## Sn2Pb2SSe3 (No. 156), at 3 GPa
evGW0@r²SCAN results
calculated minimum direct energy gap: 0.711 eV